Formula, Symmetry, Functional, Remark, Electron effective mass [m_e]
ordered Cs2As0.5P2.5, "Cm, #8", vdW-DF3-opt1, -, 0.55
TlIn3Sc4O8, Pm, r2SCAN meta-GGA, -, 0.50
Sr2Cu2SSeF2, "P4mm, #99", r2SCAN meta-GGA, -, 0.32
Pd5O8, "F-43m, #216", DFT-LDA, doubtful: the gap is so narrow that the bands may be inverted, 0.98
Zn2ZrTiSn2O10, Cm, DFT (PBEsol), -, 0.65
Rb2NaIrCl6, P-3m1, DFT (PBEsol), -, 1.24
fluorite-type magnesium fluoride, -, r2SCAN meta-GGA, -, 0.50
La2GeI2, "P-3m1, #164", PBEsol+D3, doubtful: the gap is so narrow that the bands may be inverted, 0.24